DFT results

Within r2SCAN meta-GGA, C at the coincidence-site interface formed by Mo(110) and 3C-SiC(111) with Si termination (most stable site, solute coverage 1 atom per 0.84 nm², 6:5 coincidence cell, 19.5° rotation, SiC strained 2.3% and 0.2%) (remark: an idealized interface, with no sites tried inside the SiC) is found to have a d_min(C-Mo) at the C solute of 2.03 Å, a Bader charge of the C solute of -1.48 e and an atomic volume of the C solute (Voronoi) of 9.7 Å³.